First-principles data

Q: What does HSE06 give for the (11-20) surface of Pb2CdSTe2 (P-3m1) (10.8 Å film)?
A: The calculated Eg is 1.49 eV.

Task: estimate the HSE06 result for the Co2Ga2Sn(0001) surface (P-3m1, trigonal) (slab thickness = 14.6 Å).
Answer: calculated Eg 0.00 eV

Q: What does rVV10 give for NbRuRhAl (P4mm, tetragonal)?
A: The calculated Eg is 0.00 eV.

Q: What does r2SCAN+rVV10 give for the (11-20) surface of Sc4IrCoNi2 (R-3m) (4.4 Å film)?
A: The calculated Eg is 0.00 eV.

Q: What does HSE06 give for the Al5PAsSb3(010) surface (Imm2, orthorhombic) (slab thickness = 4.2 Å)?
A: The calculated Eg is 1.75 eV.

Q: What does HSEsol give for CdHgZn6Te7Se (Cm, monoclinic)?
A: The calculated Eg is 1.13 eV.

Q: What does HSE06 give for the TaAsTe(001) surface (Immm, orthorhombic) (slab thickness = 12.9 Å)?
A: The calculated Eg is 0.00 eV.

Task: estimate the HSE06 result for the (101) surface of Y5Sc4Rh4 (I4/m) (7.8 Å film).
Answer: calculated Eg 0.00 eV

Task: estimate the r2SCAN+SOC result for the ordered ScTe0.5S0.5(11-20) surface (P6_3/mmc, hexagonal) (slab thickness = 5.7 Å).
Answer: calculated Eg 0.00 eV

Task: estimate the HISS result for the SrIr2Ge2(100) surface (I4/mmm, tetragonal) (slab thickness = 8.4 Å).
Answer: calculated Eg 0.00 eV

Task: estimate the PBEsol+DMFT result for the TiIrZnGa(110) surface (F-43m, cubic) (slab thickness = 6.5 Å).
Answer: calculated Eg 0.00 eV

Q: What does PBEsol give for CdIn8 (I4/mmm)?
A: The calculated Eg is 0.00 eV.

Task: estimate the PBEsol result for the (11-20) surface of Pb2SnSSe2 (P-3m1) (6.3 Å film).
Answer: calculated Eg 0.00 eV

Task: estimate the r2SCAN result for the Ge4S2SeTe(010) surface (P2_1/m, monoclinic) (slab thickness = 5.9 Å).
Answer: calculated Eg 0.64 eV

Q: What does HSE06 give for the BaSrPBr(11-20) surface (R3m, rhombohedral) (slab thickness = 6.8 Å)?
A: The calculated Eg is 1.25 eV.

Q: What does optB88-vdW give for the Sr2As(100) surface (I4/mmm, tetragonal) (slab thickness = 4.8 Å)?
A: The calculated Eg is 0.00 eV.

Task: estimate the HSE06 result for the IrGe4(001) surface (Ccce, orthorhombic) (slab thickness = 11.4 Å).
Answer: calculated Eg 0.00 eV

Q: What does r2SCAN give for Ag3In2Sb2 (P-1)?
A: The calculated Eg is 0.00 eV.

Task: estimate the HSE06 result for wurtzite cadmium oxide (P6_3mc, hexagonal).
Answer: calculated Eg 1.11 eV
In the lab, CdO (Fm-3m) shows an optical gap of 2.5 eV.

Task: estimate the HSE06 result for TiVMo2N4 (P-6m2, hexagonal).
Answer: calculated Eg 0.00 eV

Q: What does HSE06 give for the tantalum nitride(110) surface (I4_1md, tetragonal) (slab thickness = 9.2 Å)?
A: The calculated Eg is 0.79 eV.
In experiments on bulk TaN (ε, hexagonal, P-62m), the band gap is 0 eV (a metal, no gap).

Q: What does HSE06 give for Fr2WOCl5 (I4mm, tetragonal)?
A: The calculated Eg is 0.00 eV.

Task: estimate the HSE06 result for the rubidium aluminate(110) surface (I-42d, tetragonal) (slab thickness = 7.9 Å).
Answer: calculated Eg 4.30 eV

Task: estimate the r2SCAN+SOC result for the Hf6In2N(10-10) surface (P-3m1, trigonal) (slab thickness = 10.8 Å).
Answer: calculated Eg 0.00 eV

Q: What does HSEsol give for Nb4MoNi (P4/mmm, tetragonal)?
A: The calculated Eg is 0.00 eV.

Task: estimate the LDA (VWN) result for Zr6Ru2LiZn3 (I4mm, tetragonal).
Answer: calculated Eg 0.00 eV

Q: What does HSE06 give for Zn2Si2AsP3 (C2, monoclinic)?
A: The calculated Eg is 1.95 eV.

Task: estimate the HSE12 result for PtNi2Si3 (R3m).
Answer: calculated Eg 0.00 eV

Q: What does HSE12s give for a slab model of the (101) surface of Hf3Ru2Pd (t_film ≈ 12 Å, surface ∥ parent {310}_cubic, outermost Ru → Os)?
A: The calculated Eg is 0.00 eV.

Task: estimate the r2SCAN result for Ti4W (P21/m).
Answer: calculated Eg 0.00 eV

Task: estimate the HISS result for CaMgTi4O8 (Amm2, orthorhombic) (remark: doubtful).
Answer: calculated Eg 1.46 eV

Q: What does r2SCAN+SOC give for MgY6Ru5 (Immm, orthorhombic)?
A: The calculated Eg is 0.00 eV.